formula, symmetry, case, method, result, experiment
K2Pb3(CO3)3F2, "P63/mmc, #194", -, r2SCAN+rVV10, vib. free energy (50 K) 78 meV atom⁻¹; vib. free energy (100 K) 74 meV atom⁻¹; vib. free energy (200 K) 57 meV atom⁻¹; vib. free energy (298 K) 33 meV atom⁻¹; vib. free energy (600 K) -77 meV atom⁻¹; vib. free energy (1000 K) -274 meV atom⁻¹, -
Sm2Cu(SO4)2(TeO3)2, "P-1, #2", -, r2SCAN and HSE06, optical dielectric constant 3.28; ionic contribution to the dielectric constant 5.61; optical index n 1.81; optical birefringence 0.113; sub-gap reflectivity R 0.083; electronic polarisability 29.9 Å³ per formula unit, -
AgAlS2, "P3m1, #156", -, DFT (r2SCAN), calculated bandgap energy 2.32 eV, "AgAlS2 (chalcopyrite, I-42d): band gap 3.13 eV"
CrBr3, "R-3, #148", temperature: 300 K, r2SCAN+U+rVV10, intragrain lattice thermal conductivity along a for a grain size of 100 nm 4.0 W/mK; phonon thermal conductivity in the b direction inside one 100 nm grain 4.0 W/mK; κ_L ∥ c (within one 100 nm grain) 0.57 W/mK, -